{"compound": "amorphous Nb2O5", "system": "one Ne atom, at one cell's lowest site, centred 2.75 Å from the nearest atom of the undisturbed glass, closest contact Ne to O 2.81 Å, at rest", "method": "r2SCAN+rVV10", "remark": "a learned potential made the glass", "Bader charge of Ne [e]": -0.02, "largest displacement of an atom of the glass [Å]": 0.06, "strain energy of the glass [eV]": 0.01}